- tetragonal Cs2GeF2Cl4 [No. 139], +2% biaxial strain in the (001) plane: GGA-PBEsol ε(0) 6.8
- monoclinic InTiAg2O4 [No. 12], on the lattice of Ag2CrInO4: N12 electronic DOS in a window of about ±0.4 eV centered on the Fermi energy 0.449 states/eV per atom, maximum local spin moment 0.200 μB
- monoclinic SnCd4GeO8 [No. 12], +1% biaxial strain in the (010) plane: HSE06 hybrid DFT min. optical phonon freq. at Γ (imag. as negative) 61.50 cm^-1
- rhombohedral VNa3H6 [No. 148]: PET-OMat-S (machine-learned potential) min. optical phonon freq. at Γ (imag. as negative) -187.4 cm^-1
- orthorhombic WNbB [No. 63]: PET-MAD-S 1.6 (machine-learned potential) compression modulus 241 GPa
- MgCdZn2S4 [P-42m], -1% biaxial strain in the (001) plane: DD-r2SCANH theoretical lowest direct band-gap energy E_dir 3.812 eV
- trigonal VHf2S3Te3 [No. 156], on the lattice of Hf2NbS3Te3: PBEsol+DMFT max. long-lived d moment (PM state) 1.704 μB, maximum short-time (τ = 0) d-shell moment 2.344 μB, quasiparticle mass renormalization 2.877
- Ti6Mn3TlSn2 [Cmmm]: GGA-PBEsol compression modulus 127 GPa
- monoclinic Au2MgF8 [No. 12], -3% biaxial strain in the (001) plane: DFT-LDA theoretical E_gap 1.56 eV
- orthorhombic Cd3ZnPt4Ba4 [No. 44]: r2SCAN meta-GGA theoretical E_gap 0.00 eV
- chalcopyrite CdSnAs2 [I-42d], -0.5% biaxial strain in the (100) plane: HISS volume per atom 27.7 Å³/atom
- tetragonal Au4SrBaO4 [No. 119]: GGA-PBEsol formation energy from the elements -1.13 eV/atom
- Pd5SiP [P4/mmm], on the lattice of Ni5SiP: HSE06 hybrid DFT electronic DOS in a window of about ±0.2 eV centered on the Fermi energy 0.251 states/eV per atom
- BaW2Se6 [C2/m]: r2SCAN meta-GGA (remark: doubtful) harmonic mean of the directional hole effective masses 0.693 mₑ
- hexagonal AlGaPd2Zn4 [No. 187]: r2SCAN meta-GGA volume per atom 15.4 Å³/atom
- RhSn [P63/mmc]: DFT-LDA min. optical phonon freq. at Γ (imag. as negative) 148.2 cm^-1
- tetragonal TaNa2FrO4 [No. 121]: HISS volume per atom 18.5 Å³/atom
- rhombohedral InAsSnS [No. 160]: GGA-PBEsol theoretical E_gap 0.00 eV
- InGa2PSb2 [P3m1], at 6 GPa: r2SCAN+SOC electronic DOS in a window of about ±0.2 eV centered on the Fermi energy 0.064 states/eV per atom
- rhombohedral Cu2AuNi [No. 160]: EAM (force field) min. optical phonon freq. at Γ (imag. as negative) 51.74 cm^-1
- BeZn3S4 [P-43m], +1.6% uniaxial strain along [001]: r2SCAN meta-GGA (remark: without LO-TO splitting) highest-frequency Γ mode without LO–TO splitting 487 cm^-1
- monoclinic Sr6SbAs2Br3 [No. 12]: optB88-vdW conduction-band effective mass 0.23 mₑ
- cassiterite (tin dioxide), +0.75% biaxial strain in the (100) plane: QSGW theoretical lowest direct band-gap energy E_dir 3.821 eV; vs expt.: unstrained SnO2 (rutile, P42/mnm): band gap = 3.5 eV
- InGaSb2 [Pmc21]: HSEsol theoretical lowest direct band-gap energy E_dir 0.309 eV; vs expt.: Ga0.5In0.5Sb (alloy, F-43m): band gap = 0.43 eV